Computed values

CaZn [Cmcm], neutral interstitial H, supercell of 24 atoms; DFT (r2SCAN); density of states N(E) averaged over approximately E_F ± 0.4 eV: 0.677 states/eV per atom
Nb3Rh [Pm-3n], Au substituting for Rh, 25% Au; DFT-PBEsol; density of states N(E) averaged over approximately E_F ± 0.4 eV: 0.998 states/eV per atom
AuSnSb2(100) [Cmmm], slab thickness = 8.8 Å; DFT (r2SCAN); surface energy σ: 0.46 J/m²
ordered Sr0.2Ca0.8S(100) [C2/m], slab thickness = 5.8 Å; hybrid DFT (HSE06); valence band maximum below the vacuum level: 4.61 eV
Ti4CSb2 [I4/mmm]; PET-OMAD-S (machine-learned potential) (remark: without LO-TO splitting); top zone-centre optical mode: 708 cm⁻¹
MgTi2Pt2 [P4/mbm], (100) surface, 3.8 Å film; hybrid DFT (HSE06); theoretical energy gap: 0.00 eV
Ca2MgAg3 [P-3m1], Na substituting for Ca (site 2 of 3), 1 in 12; hybrid DFT (HSE06); ΔE_sub: 0.73 eV
PtIn2, (101) surface slab, approximately 11 Å thick; hybrid DFT (HSE06); theoretical energy gap: 0.00 eV
BaLaNiRuO6 [I-4], Fe substituting for Ru, 1 in 4; DFT (r2SCAN); net μ_spin per cell: 20 μB; maximum spin magnetic moment on a single atom: 2.837 μB
ScGeSb3Te7 [P3m1], neutral antisite Ge on the Te sublattice (site 2 of 7), supercell of 36 atoms; TASK (remark: doubtful); net μ_spin per cell: 0.450 μB; maximum spin magnetic moment on a single atom: 0.040 μB
Zr2Ru3In [P4/mmm]; rev-vdW-DF2; density of states N(E) averaged over approximately E_F ± 0.4 eV: 0.428 states/eV per atom
MgZrPtAg(110) [F-43m], slab thickness = 7.0 Å; DFT-PBEsol; surface energy σ: 1.39 J/m²
FeIn2Se4 [I-42m], Ag substitutional on Fe, site fraction 1/5; DFT-PBEsol; ΔE_sub: -0.28 eV
Pd4Al [P213]; DFT-PBEsol; cell volume per atom: 14.4 A^3/atom
RbAgInCl6(100) [C2], slab thickness = 10.4 Å; DFT (r2SCAN); mean nearest-neighbor separation: 2.519 Å; separation of the film's two opposite outermost atomic planes: 9.914 Å; minimum distance between any two atoms: 2.352 Å
Ir3Co(11-20) [R-3m], slab thickness = 8.0 Å; hybrid DFT (HSE06) (remark: doubtful); WF: 4.49 eV